Computed values

Task: estimate the RPBE//r²SCAN+rVV10 result for the reaction HCl(g) → HCl(surface, split or whole) on initially bare α-MoO3(010) slab carrying 7.0 adsorbed HCl per nm² (cell area 1.29 nm²) (remark: not checked against measurements; a rebuilt layer, which a real surface needn't reach; the slab may be too thin).
Answer: average ΔE of reaction over the coverage range from zero to the present coverage -0.09 eV and interval-averaged reaction energy (coverage from 5.4/nm² to the current coverage) 0.02 eV

Task: estimate the optB86b-vdW on r²SCAN geometries result for vacancy-mediated Zn diffusion in tungsten (space group #223) (substituting for W, as a complex with a vacant W site) (remark: the same calculation in r2SCAN missed its lab check on differences between solutes).
Answer: diffusion activation energy at the equilibrium vacancy concentration 6.23 eV and diffusion activation energy at constant vacancy concentration 2.62 eV

Q: What does RPBE ΔSCF on r²SCAN+rVV10 geometries give for a C atom (bonded to 3 H and N; one of 8 alike) of intact adsorbed Hf(NMe2)4 on clean c-TaN(100) with a distorted structure (areal coverage of 0.65 per square nanometer) (remark: its lab check passed, but had no case like this; the thin slab distorts; the surface is metastable, as it has a lower form; the slab is probably too thin, so it may be 0.4 eV off; the hole is probably overscreened in this small cell; a charge-transfer final state, so the main line may lie higher)?
A: The EB(C 1s) (EF = 0, calibrated to one experimental line) is 286.98 eV.

Task: estimate the r²SCAN result for a Ga atom (bonded to 4 O; 2.54 Å from the defect) at an O vacancy (charge 0; the missing O was bonded to 1 In and 2 Ga; nearest metals Ga at 1.5 Å, In at 1.5 Å, Ga at 2.5 Å, Ga at 3.3 Å and In at 3.4 Å) in amorphous oxide of In and Ga in the atomic ratio 1:2 (remark: not checked against measurements; a learned potential made the glass; with the core hole its sign may differ).
Answer: initial-state ΔBE(Ga 1s) vs. the Ga mean in the defect-free film 0.72 eV and initial-state contribution to the Ga 1s binding energy shift, referenced to the same atom with no defect present 0.42 eV

Q: What does DD-r²SCAN give for Si on Ga's site next to a vacancy of Ga in wurtzite GaN (space group P63mc) (in its lowest form at each charge) (remark: not checked against measurements)?
A: The (−/2−) double acceptor level above the valence band is 2.23 eV, the pressure derivative of the (-1/-2) level position above the valence-band maximum is 3 meV/GPa and the pressure coefficient of the energy separation from the (-1/-2) level up to the CBM is 34 meV/GPa.

Q: What does r²SCAN+rVV10 give for the removal of one surface atom as AgO(g) on initially clean Ag(111) after adsorption of 20.8 O atoms per nm² (cell area 0.86 nm²) (remark: not checked against measurements; a rebuilt layer, which a real surface needn't reach; an upper bound; the slab may be too thin)?
A: The energy of removal at the most favourable site found, using surface ligands where any are needed is 3.96 eV.

Task: estimate the r²SCAN+rVV10 result for the etch step SF6(g) → 2 F (each on 1 Ti) + SF4 (on 1 Ti), where the SF4 is held only through its F, with no bond from its S to the surface (SF6 breaking its S-F bond) on bare TiC(100) (1.21 nm² cell).
Answer: F-S separation at the saddle point (bond broken in the reaction) 1.74 angstrom and lower bound on the imaginary frequency of the transition state 453 cm-1

Task: estimate the r²SCAN on r²SCAN+rVV10 geometries result for a C atom (in CH3In; bonded to 3 H and In) of the adsorbed product of the step InMe2* → InMe* + Me* (earlier: InMe3 dissociates at its bond to Me) on bare TiN(100) (coverage 0.86 per nm²) (remark: the program warned about the relaxation's electronic state; the product may have lower forms).
Answer: ground-state Bader charge of C -0.42 e, q_Bader(C) with the core hole (hole charge included) -1.21 e and adsorbate Bader electron gain in the core-hole state (overstates charge transfer) 0.56

Task: estimate the r²SCAN result for substitutional Si on an Al site near the amorphous Al2O3/amorphous SiO2 interface (0.1 Å into the amorphous Al2O3 from interface 2, at a site bonded to 4 O, Fermi level at the VBM of amorphous Al2O3, against Si and fcc Al) (remark: one site in one model; not checked against measurements).
Answer: formation energy (q = +1) -1.45 eV and formation energy (q = 0) 3.22 eV

Task: estimate the HSE06 at r²SCAN's lattice result for interstitial H in ZrSiO4 (space group I41/amd) (charge -1, C2h symmetry).
Answer: mean separation of the defect's hydrogen atom from 2 neighbouring silicon atoms 1.613 angstrom

Task: estimate the r²SCAN+rVV10 result for the band of the O-H stretch of weakly hydrogen-bonded OH bonded to Si (the lower in wavenumber of 2 such; one mode per cell) at the reacting site after the step La-O-H* + HfCl4 → La-O-HfCl3* + HCl (earlier: LaCp3 binds at O-H and loses Cp as CpH, then H2O replaces the grafted group's Cp with OH, releasing CpH (twice)) on α-cristobalite SiO2(101) with 4.9 single silanols per nm² (1.6 nm² cell) (remark: the product may have lower forms).
Answer: average length of the bonds undergoing the stretching vibration 0.968 angstrom, Cartesian harmonic force constant k coupling the two atoms along their bond 46.4 eV/Å² and dHB(H···Cl) 2.36 angstrom

Q: What does ωB97M-V//ωB97X-D3(BJ) give for gaseous La(NCO)3 (name: tris(isocyanato)lanthanum)?
A: The N 2p contribution to the orbital from which the electron is removed in vertical ionisation is 60 %, the O 2p contribution to the orbital from which the electron is removed in vertical ionisation is 35 % and the RMS radius of the vertically ionized orbital is 2.0 angstrom.

Q: What does ωB97M-V/SMD//B3LYP-D4 give for the aqueous cleavage of the Hf-O bond of Hf(OH)3-OY(OH)2(H2O) (a cluster model of doped or mixed HfO2) by F⁻ (3 further explicit waters, etchant at 1 mol/L, a path on which the metal first binds the new group) (remark: this method missed its lab check; includes the metal's uptake of water; the metal may hold too few waters; forms with a further bridge, which can be much lower, were left out)?
A: The complexation free energy at 25 °C (reactant complex minus separated reactants) is -87.3 kJ/mol, the Gibbs free energy change at 25 °C from the separated reactants to transition state 1 (Hf-F bond-forming step) is -54.7 kJ/mol, the intermediate free energy referenced to the free reactants (bond not yet broken, entering group other than water bonded to the metal, 25 °C) is -114.0 kJ/mol, the relative free energy of TS2 at 25 °C (Hf-O cleavage, separated reactants taken as zero) is -61.2 kJ/mol and the Gibbs free energy of the product complex relative to the separated reactants at 25 °C is -88.2 kJ/mol.

Q: What does r²SCAN give for an O atom (bonded to 3 Ga; 3.94 Å from the defect) at an O vacancy (charge +2; the missing O was bonded to 3 Ga; nearest metals Ga at 2.0 Å, Ga at 2.1 Å, Ga at 2.7 Å, Ga at 2.7 Å and Zn at 3.2 Å) in amorphous Ga-Zn oxide (Ga:Zn = 5:1) (remark: such values missed their lab check; a learned potential made the glass)?
A: The ¹⁷O QCC (C_Q) is 5.65 MHz and the EFG asymmetry parameter η is 0.42.

Q: What does harmonic transition-state theory on r²SCAN+rVV10//rev-vdW-DF2 give for the reaction Ir(Me-amd)(CO)2* → Ir(CO)2* + Me-amd* on Ir(111) precovered with 1.9 Me-amd per nm² (1.61 nm² cell, Me-amd: N,N'-dimethylacetamidinate) (remark: the same calculation in rev-vdW-DF2 missed its lab check on clean surfaces' barriers; DFT didn't follow the whole path; may be too fast, as any rise to the separated fragments isn't counted)?
A: The log10 k_fwd (s⁻¹) at 200 °C is 10.3, the log10 k_fwd (s⁻¹) at 300 °C is 11.0, the log10 k_fwd (s⁻¹) at 400 °C is 11.5 and the log10 of the reactive sticking coefficient at 300 °C, neglecting site blocking by the layer is 0.0.

Task: estimate the rev-vdW-DF2 result for the band of the Ga-O stretch of O bonded to Ga and Si (mixed with the Si-O stretch of O bonded to Ga and Si; one mode per cell) at the reacting site before the step O-H* + O-SiH3* → (O)2SiH2* + H2 (earlier: SiH3(NiPr2) binds at O-H and loses NiPr2 as HNiPr2) on InGaZnO4 (amorphous, surface OH: 6.9 nm⁻²) (simulation cell of 1.2 nm²) (remark: such values missed their lab check in r2SCAN+rVV10; one small patch, and a learned potential made the glass).
Answer: vibrational frequency in the harmonic approximation 502 cm-1